Simulation summary

formula; space group; case; method; result
orthorhombic Pt5Ru; Cmmm, No. 65; -; DFT-r2SCAN; cell volume per atom 15.0 A^3/atom
tetragonal LiCuAl2S4; I-4, No. 82; -; PET-OMat-S (machine-learned potential); "GH 29.26 GPa; Young's modulus E in the Hill approximation 76.03 GPa; elastic tensor component C11 87.52 GPa; elastic tensor component C12 47.81 GPa; elastic tensor component C13 52.08 GPa; elastic tensor component C33 89.10 GPa"
SrH2S2; -; two-dimensional structure, two monolayers stacked with a 180° twist, hydrogen above hydrogen; HSE12s; calculated energy band gap 4.78 eV
orthorhombic NdCo2Cd; Pmma, No. 51; -; GAM; "near-EF spin polarization 46.84 %; largest on-site spin moment 3.355 μ_B"